{"compound": "Ag2AuCa5", "space_group": "I4/mcm, #140", "method": "r2SCAN", "volume [Å³/atom]": 28.7}